| formula | system | method | remark | result |
|---|---|---|---|---|
| amorphous InGaZnO4 (cooled at 270 K/ps) | O atom (bonded to 1 In, 1 Ga and 1 Zn; 2.66 Å from the defect) at an O vacancy (charge 0; the missing O was bonded to 2 In and 2 Zn; nearest metals Zn at 1.7 Å, In at 1.9 Å, In at 2.1 Å, Zn at 2.6 Å and Zn at 3.2 Å) | DFT-r2SCAN | such values missed their lab check; a learned potential made the glass | quadrupole coupling C_Q of ¹⁷O 5.34 MHz; field-gradient asymmetry η 0.56 |
| low-density amorphous SiO₂ | reaction Si-O + H2O → Si-OH + H-O of one molecule with one Si-O bond, one site chosen for a low-lying TS, d(Si–O) = 1.63 Å, ∠Si–O–Si = 125°, 4 O on the attacked Si, 2 Si on the leaving O | PBE0-D3(BJ) on r²SCAN+rVV10 geometries | not checked against measurements; the glass is a bond-switching model | energy of the molecule beside the bond before it reacts (relative to the free gas and the empty glass) -0.48 eV |